Computed values

1. Y2Mn4Cu3C3 in C2/c: r2SCAN EFG V<sub>zz</sub> (Y) 5.41 ×10²¹ V/m², EFG asymmetry parameter η at the Y site 0.56
2. Cs<sub>2</sub>Hg<sub>2</sub>ThS<sub>5</sub> in P2/c, monoclinic: r2SCAN+rVV10 EFG V<sub>zz</sub> (Cs) 7.96 ×10²¹ V/m², EFG asymmetry parameter η at the Cs site 0.99, magnitude of the Cs quadrupole coupling constant 0.660 MHz, highest nuclear quadrupole resonance frequency of cesium 0.127 MHz, EFG V<sub>zz</sub> (Th) -13.9 ×10²¹ V/m², EFG asymmetry parameter η at the Th site 0.84
3. C<sub>18</sub>H<sub>16</sub>N<sub>2</sub>O in P-1, triclinic: r2SCAN+rVV10 EFG V<sub>zz</sub> (O) -16.8 ×10²¹ V/m², EFG asymmetry parameter η at the O site 0.11, magnitude of the O quadrupole coupling constant 10.4 MHz, highest nuclear quadrupole resonance frequency of oxygen 3.11 MHz
4. NiGeSe in Pca2<sub>1</sub>, orthorhombic: r2SCAN EFG V<sub>zz</sub> (Ni) -2.02 ×10²¹ V/m², EFG asymmetry parameter η at the Ni site 0.35, magnitude of the Ni quadrupole coupling constant 7.89 MHz, highest nuclear quadrupole resonance frequency of nickel 4.03 MHz, EFG V<sub>zz</sub> (Ge) 10.3 ×10²¹ V/m², EFG asymmetry parameter η at the Ge site 0.16
5. RbLuZnSe<sub>3</sub> in Cmcm, orthorhombic: r2SCAN+rVV10 EFG V<sub>zz</sub> (Rb) 1.84 ×10²¹ V/m², EFG asymmetry parameter η at the Rb site 0.32, magnitude of the Rb quadrupole coupling constant 5.94 MHz, highest nuclear quadrupole resonance frequency of rubidium 3.02 MHz, EFG V<sub>zz</sub> (Lu) 8.93 ×10²¹ V/m², EFG asymmetry parameter η at the Lu site 0.12
6. Ra<sub>3</sub>Ta<sub>2</sub>O<sub>8</sub> in R-3m, rhombohedral: r2SCAN EFG V<sub>zz</sub> (Ta) -1.77 ×10²¹ V/m², EFG asymmetry parameter η at the Ta site 0.00, magnitude of the Ta quadrupole coupling constant 135 MHz, highest nuclear quadrupole resonance frequency of tantalum 29.0 MHz
7. RbKHgBr<sub>4</sub> in P2<sub>1</sub>/m, monoclinic: r2SCAN+rVV10 EFG V<sub>zz</sub> (Rb) -1.73 ×10²¹ V/m², EFG asymmetry parameter η at the Rb site 0.01, magnitude of the Rb quadrupole coupling constant 5.57 MHz, highest nuclear quadrupole resonance frequency of rubidium 2.78 MHz, EFG V<sub>zz</sub> (K) -0.84 ×10²¹ V/m², EFG asymmetry parameter η at the K site 0.77
8. Ba<sub>2</sub>Fe<sub>4</sub>CP<sub>3</sub> in Amm2, orthorhombic: r2SCAN EFG V<sub>zz</sub> (Fe) 2.49 ×10²¹ V/m², EFG asymmetry parameter η at the Fe site 0.25, EFG V<sub>zz</sub> (C) 2.22 ×10²¹ V/m², EFG asymmetry parameter η at the C site 0.15
9. Ti<sub>2</sub>FeRh in P4/mmm, tetragonal: r2SCAN EFG V<sub>zz</sub> (Rh) 4.80 ×10²¹ V/m², EFG asymmetry parameter η at the Rh site 0.00
10. CrFe3Al2 in Cmmm: r2SCAN EFG V<sub>zz</sub> (Cr) -0.83 ×10²¹ V/m², EFG asymmetry parameter η at the Cr site 0.55, magnitude of the Cr quadrupole coupling constant 3.00 MHz, highest nuclear quadrupole resonance frequency of chromium 1.57 MHz
11. Sr<sub>2</sub>Au<sub>3</sub>Ga in Fmmm, orthorhombic: r2SCAN EFG V<sub>zz</sub> (Ga) 11.4 ×10²¹ V/m², EFG asymmetry parameter η at the Ga site 0.11, magnitude of the Ga quadrupole coupling constant 47.1 MHz, highest nuclear quadrupole resonance frequency of gallium 23.6 MHz
12. Ag<sub>2</sub>InSn<sub>2</sub> in P-1, triclinic: r2SCAN EFG V<sub>zz</sub> (In) -13.0 ×10²¹ V/m², EFG asymmetry parameter η at the In site 0.33, magnitude of the In quadrupole coupling constant 243 MHz, highest nuclear quadrupole resonance frequency of indium 40.1 MHz